Computed values

Formula & Symmetry & System & Theory & Surface energy σ [J/m²] \\
\hline
tetragonal Hg$_{2}$SiS$_{4}$ (101) & I$\bar{4}$2m & 15.1 Å thick film & r²SCAN & 0.15 \\